DFT results

Mo–I bond cleavage in adsorbed MoI on Mo(321), leaving Mo* and I* by harmonic transition-state theory on rev-vdW-DF2 (remark: this method missed its lab check on barriers) => log10(k1/s⁻¹), forward step, T = 200 °C 10.2, log10(k1/s⁻¹), forward step, T = 300 °C 10.6, log10(k1/s⁻¹), forward step, T = 400 °C 10.8, log10 of the reverse rate constant in s⁻¹ at 300 °C, per site at unit coverages 11.2
the reaction CF* → C* + F* on Ir(211) by harmonic transition-state theory on rev-vdW-DF2 (remark: this method missed its lab check on barriers) => log10(k1/s⁻¹), forward step, T = 200 °C 2.5, log10(k1/s⁻¹), forward step, T = 300 °C 4.4, log10(k1/s⁻¹), forward step, T = 400 °C 5.7, log10 of the reverse rate constant in s⁻¹ at 300 °C, per site at unit coverages 2.6
RuCl2(CO)3* + Al* → RuCl(CO)3* + AlCl* on Ru(0001) by harmonic transition-state theory on optB88-vdW//rev-vdW-DF2 (remark: the same calculation in rev-vdW-DF2 missed its lab check on barriers) => log₁₀(k1/s⁻¹), forward step, per site with θ = 1 for each adsorbed reactant, T = 200 °C 10.0, log₁₀(k1/s⁻¹), forward step, per site with θ = 1 for each adsorbed reactant, T = 300 °C 10.5, log₁₀(k1/s⁻¹), forward step, per site with θ = 1 for each adsorbed reactant, T = 400 °C 10.8, log10 of the reverse rate constant in s⁻¹ at 300 °C, per site at unit coverages 2.5
reaction Rh(acac)(CO)2* + H* → Rh(CO)2* + Hacac* on Rh(211), Hacac: acetylacetone (enol), acac: acetylacetonate by harmonic transition-state theory on RPBE//rev-vdW-DF2 => log₁₀(k1/s⁻¹), forward step, per site with θ = 1 for each adsorbed reactant, T = 200 °C 6.0, log₁₀(k1/s⁻¹), forward step, per site with θ = 1 for each adsorbed reactant, T = 300 °C 7.2, log₁₀(k1/s⁻¹), forward step, per site with θ = 1 for each adsorbed reactant, T = 400 °C 8.1, log10 of the reverse rate constant in s⁻¹ at 300 °C, per site at unit coverages 7.6
C2H2* → CHC* + H* on the N-terminated ε-TaN(10-11) surface by harmonic transition-state theory on r2SCAN+rVV10//rev-vdW-DF2 (remark: the same calculation in rev-vdW-DF2 missed its lab check on barriers) => log10(k1/s⁻¹), forward step, T = 200 °C 0.0, log10(k1/s⁻¹), forward step, T = 300 °C 2.4, log10(k1/s⁻¹), forward step, T = 400 °C 4.0, log10 of the reverse rate constant in s⁻¹ at 300 °C, per site at unit coverages 2.0, reactive sticking coefficient at 300 °C (log10) 0.0
the reaction CH3NH* → CH3* + NH* on Si-terminated tetragonal MoSi2(112) by harmonic transition-state theory on RPBE//rev-vdW-DF2 => log10(k1/s⁻¹), forward step, T = 200 °C -11.5, log10(k1/s⁻¹), forward step, T = 300 °C -7.2, log10(k1/s⁻¹), forward step, T = 400 °C -4.2, log10 of the reverse rate constant in s⁻¹ at 300 °C, per site at unit coverages -12.4